{"compound": "nickeline (NiAs)", "space_group": "P6₃/mmc", "method": "TASK", "remark": "not checked against measurements; the lattice has imaginary phonons at 295 K in one or more functionals", "total Fermi surface area, summed over both spins [Å⁻²]": 35.7, "⟨v_F⟩ [×10⁵ m/s]": 8.02, "density of states at the Fermi level [states/(eV atom)]": 0.425}
{"compound": "one Ag atom on free-standing monolayer 1H-MoS2 with one S vacancy in the upper face, at 6% biaxial tension", "system": "where it lands from above, in a periodic sheet of 80 atoms", "method": "HSE06+rVV10 on r2SCAN+rVV10 geometries", "highest occupied level relative to vacuum on the atom side [eV]": -5.94, "E_LUMO vs. vacuum level on the side with the atom [eV]": -5.13}
{"compound": "bare Cu(111) surface", "system": "reaction [C6H5S]* + HfCp(NMe2)3 → NMe2* + [C6H5S]Hf(C5H5)(NMe2)2 (HfCp(NMe2)3 = (cyclopentadienyl)tris(dimethylamido)hafnium) at a full inhibitor layer of benzenethiol (bound by PhSH → C6H5S* + ½ H2; 5.4 per nm²), less one molecule per cell,, 1.48 nm² cell, gas at 10 Pa", "method": "transition-state theory on optB88-vdW//r2SCAN+rVV10", "remark": "not checked against measurements; a higher saddle may lie on the way; a surface atom is drawn up, over an unknown barrier; an inhibitor lifts off the surface, over an unknown barrier; from a constrained structure, not a true saddle; with estimated vibrations", "E_a(from adsorbed state, 250 °C) in the Arrhenius rate law [eV]": 1.68, "log10 of the rate constant from the adsorbed state in s⁻¹ at 250 °C": -3.5, "log10 of the reactive sticking probability at 250 °C": -25.6}
{"compound": "decomposition of adsorbed Ti(HI)(NH) to adsorbed Ti(NH) and adsorbed HI on N/Ti-terminated TiN(100)", "method": "harmonic transition-state theory on rev-vdW-DF2", "remark": "this method missed its lab check on barriers", "log10 of the forward rate coefficient in s⁻¹ at 200 °C": 8.1, "log10 of the forward rate coefficient in s⁻¹ at 300 °C": 9.0, "log10 of the forward rate coefficient in s⁻¹ at 400 °C": 9.5, "log₁₀(k_−1/s⁻¹), reverse step, per site with θ = 1 for each reacting adsorbate, T = 300 °C": 12.9}